single F-for-O substitution in an amorphous oxide with cation composition In:Ga:Zn = 3:2:1 by HSE06 (remark: a learned potential made the glass; not checked against measurements; some of the neutral vacancies are shallow in r2SCAN, and may ionise in a larger cell) -> standard deviation over sites of the Fermi level, counted upwards from the conduction band minimum, at which the ion takes two electrons and parts into a neutral O vacancy and a distant ion (charge +1) 0.15 eV